Pt₂MnSi [No. 63]; r²SCAN; G-modulus: 65 GPa; Young's modulus: 175 GPa
TlEr₃Te₂ [No. 12]; r2SCAN+rVV10; G-modulus: 34 GPa; Young's modulus: 87 GPa
CaSc₂Au₃ [No. 123]; r²SCAN; G-modulus: 33 GPa; Young's modulus: 87 GPa
Y2MgSe4 [Fd-3m]; r²SCAN; G-modulus: 21 GPa; Young's modulus: 57 GPa
Li₄Ca₃Si₂N₆ [No. 12]; r²SCAN; G-modulus: 78 GPa; Young's modulus: 188 GPa
ZrGeSi [No. 63]; r²SCAN; G-modulus: 90.4 GPa; Young's modulus: 218 GPa
YReO₄ [No. 63]; r²SCAN; G-modulus: 76 GPa; Young's modulus: 198 GPa
PdSO₃ [No. 11]; r2SCAN+rVV10; G-modulus: 24 GPa; Young's modulus: 62 GPa
Ge₂Te₃ [No. 5]; r²SCAN; G-modulus: 7 GPa; Young's modulus: 17 GPa
LaPd₄Sn₁₂ [No. 204]; r²SCAN; G-modulus: 17 GPa; Young's modulus: 49 GPa
Sr₅Ge₃ [No. 140]; r²SCAN; G-modulus: 23 GPa; Young's modulus: 55 GPa
HfVO₄ [No. 13]; r²SCAN; G-modulus: 103 GPa; Young's modulus: 271 GPa